Simulation summary

Crystal	Symmetry	Case	Functional	Remark	Result
H interstitial near SiO2 on both polar faces of Al0.25Ga0.75N	-	4.8 Å into the Al0.25Ga0.75N from interface 2, the N face, (000-1), of Al0.25Ga0.75N against SiO2, bonded to 1 N at charge +1, bonded to 2 Al + 1 Ga at charge -1	TASK	one site in one model; a metastable level in HSE06; the same calculation in HSE06 missed its lab check	transition level above valence band of Al0.25Ga0.75N (0/-1) 1.30 eV
In2Ba	Imma	relaxed using the r2SCAN functional, a the shortest axis and c the longest	r²SCAN+SOC	-	product ρλ of resistivity and mean free path (constant mean free path, along a) 44.4 ×10⁻¹⁶ Ω m²; product ρλ of resistivity and mean free path (constant mean free path, along b) 85.8 ×10⁻¹⁶ Ω m²; product ρλ of resistivity and mean free path (constant mean free path, along c) 73.6 ×10⁻¹⁶ Ω m²; product ρλ of resistivity and mean free path (constant mean free path, from the conductivity's mean over directions) 62.8 ×10⁻¹⁶ Ω m²
titanium monocarbide (TiC)	Fm-3m	Ag_i diffusion	HSE06 on r²SCAN geometries	not checked against measurements; a hybrid on so coarse a k-mesh is unreliable in a metal	migration barrier (in all three dimensions) 4.03 eV
H_i defect in amorphous In-Ga oxide, cation ratio In:Ga = 1:2	-	model 4 (180 atoms/cell)	HISS + transition-state theory with r²SCAN prefactors	a learned potential made the glass; the activation energy is too high, to judge by measurements	activation energy of the defect's diffusivity (charge +1, 100 to 400 °C) 1.61 eV; log10 of the diffusivity's Arrhenius prefactor in cm²/s (charge +1, 100 to 400 °C) -1.7
diamond cubic elemental silicon	-	C–vacancy defect pair (C_Si–V_Si), charge -2, atom: C with 3 Si at 1.86 to 1.87 Å, part of the defect	HSE06 ΔSCF on r²SCAN geometries	such values missed their lab check; the ground state's spin is unsure; one k-point can split like atoms by about 0.3 eV	core-level C 1s binding-energy shift (relative to C on Si's site at charge 0) -2.50 eV
cyclo[C(CHCH)CCHCHCH]_ads → cyclo[C(CCH)CCHCHCH]_ads + H_ads at the iridium (211) surface	-	-	rev-vdW-DF2	-	C-H distance in the transition state (breaking bond) 1.48 Å; magnitude of the transition state's imaginary frequency (rigid slab) 795 cm-1; net Bader charge on the adsorbate in the transition state -0.64 e; zero-point correction to the forward barrier -0.14 eV
one Al atom on free-standing pristine monolayer 1H-MoS2, at 2% biaxial tension	-	where it lands, in a periodic sheet of 81 atoms	HSE06+rVV10 on r²SCAN+rVV10 geometries	the spin state depends on the k-mesh	highest filled level relative to the vacuum (on the atom's side) -4.74 eV; lowest empty level relative to the vacuum (on the atom's side) -4.43 eV
hydroxylated (-111) surface of monoclinic HfO2 with 2.3 terminal OH/nm² and 2.3 bridging OH/nm²	-	band of the bend of OH bonded to two Hf (the 2nd highest in wavenumber of 5 such; one mode per cell) at the reacting site after the step O-HfCl3* + H2O → O-HfCl2(OH)* + HCl (earlier: HfCl4 binds at O-H and loses Cl as HCl), cell covering 1.3 square nanometres	r²SCAN+rVV10	not checked against measurements; the product may have lower forms	infrared intensity (per cell, field normal to the surface) 75 km/mol
electron-impact dissociative attachment of SiH2FBr gas forming SiHFBr and H⁻	-	-	r²SCAN-D4//ωB97X-D3(BJ)	not checked against measurements	thermochemical threshold energy at 0 K 3.05 eV
substrate-free film of 3 cation layers cut parallel to (10-10) from a wurtzite-type ZnO crystal (P63mc)	-	clean surface	r²SCAN+rVV10	not checked against measurements	mean cation Bader charge in cation layer 1 (counted from the surface, mean of both faces) 1.24 e; mean cation Bader charge in cation layer 2 (counted from the surface, mean of both faces) 1.25 e
gaseous [NbCl5]2	-	name: niobium pentachloride dimer	ωB97X-D3(BJ)	-	Hirshfeld charge on each Nb atom 0.69 e; least positive Hirshfeld charge on one Cl atom -0.16 e; most positive Hirshfeld charge on one Cl atom -0.11 e
PdNiGe	P4/nmm	crystal structure from r2SCAN	LAK + Boltzmann transport with a constant relaxation time	the same calculation in r2SCAN missed its lab check on Hall coefficients for a constant mean free path; the mean Hall coefficient's sign depends on the scattering that is assumed	ordinary weak-field Hall coefficient at 295 K (negative if electron-like) (field along a) -0.300 ×10⁻¹⁰ m³/C; ordinary weak-field Hall coefficient at 295 K (negative if electron-like) (field along c) 0.316 ×10⁻¹⁰ m³/C; ordinary weak-field Hall coefficient at 295 K (negative if electron-like) (averaged over directions) -0.094 ×10⁻¹⁰ m³/C
bare W(110) surface	-	reaction Hf(NEtMe)4 → Hf(NEtMe)3* + NEtMe* (Hf(NEtMe)4 = tetrakis(ethylmethylamido)hafnium) at a full inhibitor layer of acetic acid (bound by AcOH → C2H3O2* + ½ H2; 7.4 per nm²), 1.48 nm² surface unit cell, gas-phase pressure of 10 Pa	transition-state theory on optB88-vdW//r²SCAN+rVV10	not checked against measurements; a surface atom is drawn up, over an unknown barrier; from a constrained structure, not a true saddle; the inhibitors move aside, over an unknown barrier; with estimated vibrations	log10 of the rate constant of the reaction from the adsorbed state in s⁻¹ (250 °C) -58.4
the reaction ZrBr4* → ZrBr3* + Br* on Si-terminated ZrSi2(021) (axes c < a < b)	-	-	RPBE//rev-vdW-DF2	this method puts whole depositions too far uphill	reaction energy (each species adsorbed separately) -0.75 eV
aqueous cleavage of the Si-H bond of Si(OSiH3)3-H (a cluster model of silicon's native oxide) by water	-	neat H₂O, associative path, 3 added explicit H₂O	PBE0-D3(BJ)/SMD//B3LYP-D4	this method missed its lab check	Gibbs energy of the reactant complex relative to the separated reactants (25 °C) 27.7 kJ/mol; Gibbs energy of the first transition state relative to the separated reactants (Si-O forms and 2 H transfers, 25 °C) 85.4 kJ/mol; Gibbs energy of the intermediate relative to the separated reactants (adduct, 25 °C) 76.7 kJ/mol; Gibbs energy of the second transition state relative to the separated reactants (Si-H breaks and H transfer, 25 °C) 102.8 kJ/mol; Gibbs energy of the product complex relative to the separated reactants (25 °C) -60.6 kJ/mol
oxygen vacancy in amorphous Ga–Zn–O (Ga:Zn = 1:2)	-	-	r2SCAN meta-GGA	a learned potential made the glass; not checked against measurements	standard deviation over sites of the lowest single-hop barrier (charge +2, the vacancy moves) 0.31 eV
bare Cu(111)	-	F atom (in F3Ge; bonded to Ge, and to Cu of the surface; one of 2 alike) of reacted GeF4 (split into F3Ge (on Cu) and F (on Cu)), coverage 1.14 per nm²	PBEsol ΔSCF on r²SCAN+rVV10 geometries	its lab check passed, but had no case like this; other products may be lower	core-level F 1s binding energy (from the Fermi level, calibrated to one measured line) 684.07 eV
aqueous Ge–Ge bond scission in the Ge model cluster Ge(GeH3)F2–GeH3 by HF	-	direct mechanism with no adduct intermediate, 3 additional explicit waters, etchant concentration 1 mol/L	ωB97M-V/SMD//B3LYP-D4	this method missed its lab check	Gibbs energy of the reactant complex relative to the separated reactants (25 °C) 28.1 kJ/mol; Gibbs energy of the intermediate relative to the separated reactants (with the bond broken and a new group on the center, 25 °C) 137.7 kJ/mol; Gibbs energy of the second transition state relative to the separated reactants (2 H transfers, 25 °C) 145.6 kJ/mol; Gibbs energy of the product complex relative to the separated reactants (25 °C) 9.7 kJ/mol
PF3* on Al/Ir-terminated IrAl(110)	-	1.02 nm² of surface per periodic cell	rev-vdW-DF2	-	work function (3.9 per nm²) 5.19 eV; mean Bader charge per adsorbate (3.9 per nm²) 0.05 e; work function (4.9 per nm²) 5.14 eV; mean Bader charge per adsorbate (4.9 per nm²) 0.03 e; work function (5.9 per nm²) 5.07 eV; mean Bader charge per adsorbate (5.9 per nm²) 0.04 e
cleavage of the Si–N bond of the silicon nitride cluster model Si(NH2)2(OH)-NH2 by HF in aqueous solution	-	3 additional explicit water molecules, 1 M etchant, associative pathway, not the lowest path found	PBE0-D3(BJ)/SMD//B3LYP-D4	this method missed its lab check; ωB97M-V's Si-N barriers are far below those from measured etch rates	Gibbs energy barrier at 25 °C (largest rise from the reactants or any minimum reached first) 29.9 kJ/mol
gas-phase reaction AlCl3(thf) → AlCl3 + THF	-	thf: tetrahydrofuran	CCSD(T)//PBE0-D3(BJ)	-	bond dissociation enthalpy at 298 K 155.0 kJ/mol
amorphous Ga2O3	-	Ga atom (neighbours O at 1.85, 1.91, 1.93 and 2.06 Å; H at 1.63 Å; nearest metal Ga at 2.92 Å; 1.63 Å from the defect) at an O vacancy holding two H (charge +2; as one H on metal and a hydroxyl; the missing O was bonded to 3 Ga; nearest metals Ga at 1.8 Å, Ga at 1.9 Å, Ga at 2.2 Å, Ga at 2.8 Å and Ga at 2.9 Å)	r2SCAN meta-GGA	not checked against measurements; a learned potential made the glass; without the cell's charged background, about 0.2 eV higher per unit of positive charge; with the core hole its sign may differ	initial-state Ga 1s binding-energy shift (relative to its element's mean in the defect-free film) 0.47 eV; initial-state Ga 1s binding-energy shift (relative to the same atom without the defect) 0.48 eV
disordered RuO2 layer on Ru(0001), with 3.8 OH per nm² (a model of ruthenium's native oxide)	-	inhibitor layer of acetic acid (bound by AcOH + OH* → C2H3O2* + H2O), cell footprint 1.57 nm²	r²SCAN+rVV10	this method missed its lab check on layers' densities and losses; one patch of a glass that a learned potential made; sensitive to the site	saturation coverage (until sites run out or further molecules gain over 1.6 eV less than the first) 3.8 molecules per nm²
a-Al2O3 with a surface OH coverage of 7.2 per nm²	-	reaction OH* + triazole → C2H2N3* + H2O (triazole = 1,2,4-triazole), cell footprint 1.11 nm²	optB88-vdW//r²SCAN+rVV10	not checked against measurements; one patch of a glass that a learned potential made; other bonds change too; the slab has a lower form	reaction energy (from the separated reactants to the adsorbed products) -0.47 eV; reaction energy (from the separated reactants to the separated products) 0.24 eV; desorption energy of the gaseous product 0.71 eV